| compound | case | method | remark | energy with respect to 0.5 SrTiO3 + 0.5 BaTiO3 in their perovskite phases [meV per formula unit] |
|---|---|---|---|---|
| coherent, periodic (110) multilayer of perovskite-phase SrTiO3 and BaTiO3 | alternating 2 and 2 cation planes, zero stress | DFT (PBEsol) | not checked against measurements | 17.3 |